Calculated properties

crystal & symmetry & case & functional & remark & result \\
\hline
rubidium palladium fluoride (Rb$_2$PdF$_5$) & P4/mmm & - & r2SCAN & - & lattice constant a 6.030 Å; lattice parameter c 4.222 Å \\
Ca2N2S & C2/c & (010) surface, 3.9 Å film & PBEsol & - & E$_{vac}$ − E$_{CBM}$ 2.97 eV \\
Nb$_2$Mo$_2$S$_3$Se$_5$ & Cm & substitutional As on the Se site (site 1 of 5), 1 out of 15 & rev-vdW-DF2 & doubtful: it includes the strain energy of another functional's geometry & ΔE$_{sub}$ 1.44 eV \\
Ir5CoAl4 & - & (110) film, about 8 Å thick, with Ni for the outermost Co & r2SCAN & - & average DOS within approximately ±0.2 eV of the Fermi level 0.548 states/eV per atom; degree of spin polarisation around E$_F$ -9.44 %; largest local magnetic moment (spin contribution) 2.220 μB \\